HSE06 ΔSCF on r2SCAN+rVV10 geometries run on hydroxylated wurtzite ZnO(0001), with 5.6 bridging OH per nm², surface Zn atom (bonded to 4 O; 1.2 Å below the adsorbate-free surface's top heavy atom; one of 3 alike) beside the adsorbed product of the step O-H* + GaMe3 → O-GaMe2* + CH4, coverage 0.92 per nm² (remark: its lab check passed, but had no case like this; the slab has an unscreened polarization field; the slab's own field lowers the top's lines by roughly 0.2 eV against the substrate's; its calibration, in a metal, may not carry over; the product may have lower forms) finished: core-level Zn 2p3/2 binding energy (from the vacuum level of the adsorbate-free surface, calibrated to one measured line) = 1024.74 eV